First-principles data

PdCrSe₄ in P2/m, FM / HSE06 / magnetization M: 0.45 μB per atom
Zn₂CdO₃ in Cmc2₁ / r²SCAN / mh* (harmonic average over directions): 0.389 m₀
TiSn₃Se₈, atomically thin sheet / HSE06 / computed smallest direct gap: 1.247 eV
ordered Ti₃Te₀.₅S₀.₅ in Amm2, Amm2 ordering, 0% unlike pairs / PBEsol / computed Eg: 0.00 eV